Calculated properties

Au3Zn2Sn2 [C2/m]; DFT-r2SCAN; average Bader charge of Au -0.74 e; average Bader charge of Zn 0.57 e; average Bader charge of Sn 0.55 e
Ti3TcZn2 [P4/mmm]; DFT-r2SCAN; average Bader charge of Ti 1.21 e; average Bader charge of Tc -1.54 e; average Bader charge of Zn -1.04 e
PtCuAu6 [#123]; DFT-r2SCAN; average Bader charge of Pt -0.13 e; average Bader charge of Cu 0.44 e; average Bader charge of Au -0.05 e
C12H18O2S [#2]; r2SCAN+rVV10; average Bader charge of C 0.11 e; average Bader charge of H 0.06 e; average Bader charge of O -1.16 e; average Bader charge of S -0.04 e
BaRuGe2 [#11]; DFT-r2SCAN; average Bader charge of Ba 1.20 e; average Bader charge of Ru -0.55 e; average Bader charge of Ge -0.33 e
Cu3AuSn [#198]; DFT-r2SCAN; average Bader charge of Cu 0.04 e; average Bader charge of Au -0.64 e; average Bader charge of Sn 0.53 e
Mg2Rh3Sn2 [#160]; DFT-r2SCAN; average Bader charge of Mg 1.60 e; average Bader charge of Rh -1.23 e; average Bader charge of Sn 0.25 e
MgSiS3 [#11]; r2SCAN+rVV10; average Bader charge of Mg 1.70 e; average Bader charge of Si 2.66 e; average Bader charge of S -1.45 e
Cs2Ba2NpO6 [#12]; r2SCAN+U; average Bader charge of Cs 0.83 e; average Bader charge of Ba 1.55 e; average Bader charge of Np 2.74 e; average Bader charge of O -1.25 e
Rb2UO2F4 [#12]; DFT-r2SCAN; average Bader charge of Rb 0.92 e; average Bader charge of U 3.13 e; average Bader charge of O -0.98 e; average Bader charge of F -0.75 e
Pr2Ta2O7Cl2 [#12]; DFT-r2SCAN; average Bader charge of Pr 2.24 e; average Bader charge of Ta 3.02 e; average Bader charge of O -1.29 e; average Bader charge of Cl -0.76 e
CdTe [#61]; r2SCAN+rVV10; average Bader charge of Cd 0.62 e; average Bader charge of Te -0.62 e
Rb2MnZr3S8 [#160]; r2SCAN+rVV10; average Bader charge of Rb 0.85 e; average Bader charge of Mn 1.29 e; average Bader charge of Zr 2.21 e; average Bader charge of S -1.20 e
Y3RhPt2Al2Sn [#38]; DFT-r2SCAN; average Bader charge of Y 1.72 e; average Bader charge of Rh -2.64 e; average Bader charge of Pt -2.32 e; average Bader charge of Al 1.20 e; average Bader charge of Sn -0.29 e
TcOs [P-6m2]; DFT-r2SCAN; average Bader charge of Tc 0.28 e; average Bader charge of Os -0.28 e
Cs4(O2)F3 [#15]; r2SCAN+rVV10; average Bader charge of Cs 0.88 e; average Bader charge of O -0.44 e; average Bader charge of F -0.88 e
Mg2PdSn2 [C2/m]; DFT-r2SCAN; average Bader charge of Mg 1.53 e; average Bader charge of Pd -1.81 e; average Bader charge of Sn -0.63 e
Rb3Cu3P2 [#166]; r2SCAN+rVV10; average Bader charge of Rb 0.74 e; average Bader charge of Cu 0.00 e; average Bader charge of P -1.11 e
Sr2CaRh3O8 [R3m]; DFT-r2SCAN; average Bader charge of Sr 1.57 e; average Bader charge of Ca 1.57 e; average Bader charge of Rh 1.39 e; average Bader charge of O -1.11 e
C24H30Cl4N4O2 [P-1]; r2SCAN+rVV10; average Bader charge of C 0.12 e; average Bader charge of H 0.26 e; average Bader charge of O -1.26 e; average Bader charge of N -1.27 e; average Bader charge of Cl -0.76 e
Ba2CaGaTe5 [Cmc21]; r2SCAN+rVV10; average Bader charge of Ba 1.40 e; average Bader charge of Ca 1.46 e; average Bader charge of Ga 0.64 e; average Bader charge of Te -0.98 e
Cu2Al2Se3S [C2]; DFT-r2SCAN; average Bader charge of Cu 0.45 e; average Bader charge of Al 2.24 e; average Bader charge of Se -1.32 e; average Bader charge of S -1.42 e
Co3InN [Pm-3m]; DFT-r2SCAN; average Bader charge of Co 0.31 e; average Bader charge of In 0.45 e; average Bader charge of N -1.37 e
BaAu3Si2 [#12]; DFT-r2SCAN; average Bader charge of Ba 1.40 e; average Bader charge of Au -0.97 e; average Bader charge of Si 0.76 e